Computed values

## tetragonal Y2VO8As (space group I-4m2)
r2SCAN results
density: 4.52 g/cm³
energy above competing phases: 0 meV/atom
cohesive energy: 6.14 eV/atom

## monoclinic AgGeSbSe3 (space group Cc), (010) surface
r2SCAN results
surface energy: 0.23 J/m2

## orthorhombic Zn4MgS5 (space group Cmc2_1)
r2SCAN+rVV10 results
volume: 20.0 Å³/atom

## rhombohedral Be7Cu5 (space group R-3m)
r2SCAN results
net moment: 0.00 μB/atom